- gas-phase electron-impact dissociative ionization IrCl3(OH) + e⁻ → Cl⁺ + IrCl2(OH) + 2e⁻: CCSD(T)//ωB97X-D3(BJ) (remark: not checked against measurements; a ground state's spin is unsure) thermodynamic energy threshold E_thr at 0 K 15.18 eV
- gaseous YBr, name: yttrium monobromide: ωB97M-V//ωB97X-D3(BJ) spin multiplicity of the lowest electronic state 1
- SiMe3(NHSiMe3) adsorbed on bare TiN(100), coverage 0.86 per nm², intact: r2SCAN+rVV10 surface deformation energy 0.04 eV, adsorbate preparation energy 0.27 eV, adsorbate-surface interaction energy E_int at the adsorbed geometry -1.29 eV, E_ads,nl (nonlocal dispersion part of the adsorption energy) -0.73 eV
- clean Cu(111) surface, surface Cu atom (bonded to 9 Cu, and to Al of the adsorbate; level with the adsorbate-free surface's top heavy atom; one of 2 alike) beside intact adsorbed AlHMe2, coverage 1.14 per nm²: r2SCAN+rVV10 shortest Cu–Cu bond length 2.49 Å, d_max(Cu–Cu) 2.55 Å, length of the Cu-Al bond to the adsorbed species 2.66 Å
- hydrogenated amorphous silicon nitride (SiN:H) with 20% H (modelled as Si44N62H26), reaction Si-N + H2 → Si-H + H-N of one molecule with one Si-N bond, at one 1.71 Å bond picked as typical, with the attacked Si bonded to 4 N, and the leaving N to 3 Si at angles of 111° and 131° to the bond: r2SCAN+rVV10 (remark: this method missed its lab check on reaction energies; the glass is a bond-switching model; the attacked bond doesn't fully break) reaction energy relative to the gas-phase molecule and the pristine glass (negative = exothermic) 1.79 eV
- bulk SiGe (F-43m) in which P substitutes for 6.25% of the Si (N_P = 1.5×10²¹ cm⁻³), ordered alloy, periodic array of neutral dopants, at the undoped r2SCAN lattice: DFT (r2SCAN) (remark: the same calculation in HSE06 missed its lab check) relative shift in the optical (conductivity) effective mass caused by the spin–orbit interaction (undoped host, rigid-band model, matched electron concentration) 0.0 %
- amorphous Ta2O5 with 4.7 OH per nm², dichlorobis(cyclopentadienyl)hafnium adsorbed, 1.27 nm² cell: transition-state theory on rev-vdW-DF2//r2SCAN+rVV10 (remark: not checked against measurements; one patch of a glass that a learned potential made; the slab has a lower form) Arrhenius activation energy for molecular desorption (250 °C) 1.17 eV, log10 of the molecular desorption rate constant in s⁻¹ at 150 °C 4.4, log10 of the molecular desorption rate constant in s⁻¹ at 250 °C 7.0, log10 of the molecular desorption rate constant in s⁻¹ at 350 °C 8.8, log10 of the molecular desorption rate constant in s⁻¹ at 450 °C 10.1
- solid Ga(C11H22N3Si2)(Me)2 (C11H22N3Si2 has SMILES C[Si](C)(C)[N-]c1cccc(N[Si](C)(C)C)n1), molecular crystal, space group P21/c, 4 formula units per primitive cell, hypothetical packing copied from the Al analogue: rev-vdW-DF2 dens. 1.229 g/cm³, unique-axis cell parameter 13.489 Å
- CoSi2 (cobalt disilicide) [Fm-3m, no. 225], freestanding (111) thin film (t = 1.84 nm), 18 atomic layers, both faces Si-terminated and cut 0.77 Å above the next Co layer, with 8.2 F atoms/nm² adsorbed in an ordered layer on the top face, 300 K, current along [1-21]: RPBE on rescaled r2SCAN geometries (remark: not checked against measurements; partly reconstructed from the ideal cut) ballistic conductance normalised to width 16.5 G₀/nm, ballistic conductance normalised to cross-sectional area 0.686 ×10¹⁵ S/m², ballistic conductance per unit area normalised by its bulk value 0.860, electrical conductivity normalized to the bulk value for the same constant relaxation time 0.716, G_bal/G_bal,clean along the same crystal direction 0.863
- gas-phase dissociation MeCH=NH → CH2CHNH + H, parent molecule: ethanimine: CCSD(T)//ωB97X-D3(BJ) (remark: not checked against measurements) bond dissociation energy D_0 3.91 eV
- SiH3N(CH3)2 adsorbate on W(110): r2SCAN+rVV10//rev-vdW-DF2 (remark: the same calculation in rev-vdW-DF2 missed its lab check) surface binding energy of the adsorbate, Eb (negative if bound) -3.77 eV, formation energy referenced to gas-phase CH4, NH3, SiH4 and H2 -1.91 eV
- dissociative attachment process e + RuO2(OH)2 → O⁻ + RuO(OH)2 in the gas phase: r2SCAN-D4//ωB97X-D3(BJ) (remark: not checked against measurements; a ground state's spin is unsure) thermodynamic energy threshold E_thr at 0 K 3.11 eV
- metal/barrier/metal stack of fcc Ir(111), 4 atomic planes of NaCl-structure ZrN(001), and fcc Ir(111), listed from the bottom up, matched at 5:3:5 surface cells, strained by up to 1.8%, each crystal's close-packed rows turned from the last one's by 14° then 14°, the two leads aligned: DFT (r2SCAN) (remark: an idealized interface) ZrN/upper Ir interfacial interlayer spacing 2.69 Å, shortest N-Ir distance across the top ZrN/Ir interface 3.20 Å, shortest Zr-Ir distance across the top ZrN/Ir interface 2.69 Å
- monoclinic HfO2 [P21/c], Ni on Hf's site, charge 0, spin 1, about C1 symmetry, nucleus: Ni with 6 O at 1.86 to 2.18 Å, part of the defect and with the most spin: DD-PBE0 on HSE06 geometries (remark: transition-metal guests' couplings missed their lab check; the ground state is unsure; the orbital term is left out, and may be large) axial nickel-61 hyperfine coupling constant b (convention A∥ = a + 2b) -34.3 MHz
- Σ9 (110) twist grain boundary in bcc Mo: DFT (r2SCAN) largest interstitial void radius, measured to the nearest nucleus 2.02 Å
- amorphous InGaO_x (In/Ga = 2/1), O atom (bonded to 4 In; 3.88 Å from the defect) at interstitial H (charge -1; as a hydroxyl; nearest metals In at 2.5 Å, Ga at 2.5 Å, In at 2.6 Å, In at 2.6 Å and In at 2.9 Å): HSE06 on r2SCAN geometries (remark: such values missed their lab check; a learned potential made the glass; it may ionize in a larger cell; metals trap two of the electrons, and in HSE06 such forms are almost never as stable as charge +1; includes a lasting rearrangement of the glass) ¹⁷O C_Q -2.63 MHz
- a-SiO2 with an OH site density of 4.1 sites/nm², reaction [C5H9O2]* + Mo(CO)6 → [C5H9O2]Mo(CO)5* + CO at a full inhibitor layer of pivalic acid (bound by tBuCOOH + OH* → C5H9O2* + H2O; 2.8 per nm²), 1.45 nm² cell, gas at 10 Pa: transition-state theory on optB88-vdW//r2SCAN+rVV10 (remark: not checked against measurements; one patch of a glass that a learned potential made; the slab has a lower form; with estimated vibrations) Arrhenius activation energy Ea with the adsorbed state as initial state, T = 250 °C 1.33 eV, log10 of the surface reaction rate constant relative to the adsorbed state, k in s⁻¹, T = 250 °C -0.1, log kb (base 10, backward reaction, s⁻¹) at 250 °C 9.0, log10 of the probability of reaction per gas-surface collision at 250 °C -10.5
- amorphous HfO2 capacitor with TiN(001) electrodes and 5.2 excess O atoms per nm², O atom (bonded to 3 Hf at 1.98 to 2.31 Å; 4.9 Å from the defect's centre; 4.4 Å into the amorphous HfO2 from the electrode's outer plane) at an O vacancy (4.2 Å into the amorphous HfO2 from the electrode's outer plane) in a stack: DFT (r2SCAN) (remark: one small model of the interface; the stack has a lower, rebuilt form; includes a wider rearrangement of the stack) Bader atomic charge QB(O) in the electronic ground state -1.35 e, electron gain Δn at the core-hole site (bands within ~1 eV of EF) 0.00
- amorphous InZnO_x (In/Zn = 2/1), In atom (bonded to 6 O at 2.13 to 2.25 Å), defect-free, quenched sample 2: DFT (r2SCAN) (remark: such values missed their lab check, which had only other elements; a learned potential made the glass) ¹¹⁵In quadrupole coupling C_Q (eQV_zz/h) 158 MHz, quadrupolar asymmetry parameter ηQ 0.07
- η2-CuAl: hybrid DFT (HSE06) (remark: not checked against measurements) specific Sharvin conductance, (111) plane 0.634 ×10¹⁵ S/m², ballistic conductance per area, mean over all planes 0.614 ×10¹⁵ S/m²
- aqueous [InF6]³⁻, octahedral, singlet: ωB97M-V/SMD//B3LYP-D4 with no outer waters Wiberg index W_In–F 0.37
- amorphous indium zinc oxide (In:Zn = 1:2 in atomic ratio) with interstitial hydrogen, mean over sites: hybrid DFT (HSE06) (remark: a learned potential made the glass; not checked against measurements) lowest single-hop barrier for proton transfer to another O, charge +1 0.80 eV
- wurtzite AlN co-doped with Ca (16.7% of cation sites) and Zr (16.7% of cation sites), (0001) film at +2% biaxial strain, one quasi-random Al32Ca8Zr8N48 cell: r2SCAN+rVV10 (remark: not checked against measurements) static k value perpendicular to the c-axis at fixed strain 10.55, clamped static relative permittivity along the c axis 13.97
- wurtzite Al0.67Sc0.33N with 12.5% B on the cation sublattice, stress-free, one quasi-random Al26Sc16B6N48 cell, single domain: DFT (LDA) (remark: not checked against measurements) e33 piezoelectric coefficient 2.86 C/m2, e31 piezoelectric coefficient -0.81 C/m2, e15 piezoelectric coefficient -0.24 C/m2, e31,f -3.12 C/m2